Calculated properties

Crystal  System  Theory  Remark  Largest opening diameter after removal of the most weakly bound molecule [Å]  vdW surface coverage fraction  Widest opening diameter [Å]  Mean vertical distance from the surface to the molecules' topmost atoms [Å]
clean (110) surface of molybdenum  full inhibitor layer of pinacolborane (bound by HBpin → BC6H12O2* + ½ H2), 1.54 nm² surface unit cell, packing density 2.6 molecules/nm²  r2SCAN+rVV10  this form may be reached only by further steps  5.5  0.97  0.6  5.5
clean (110) surface of copper  full inhibitor layer of butanethiol (bound by BuSH → C4H9S* + ½ H2), 1.08 nm² surface unit cell, packing density 5.6 molecules/nm²  r2SCAN+rVV10  -  0.8  0.99  0.5  7.2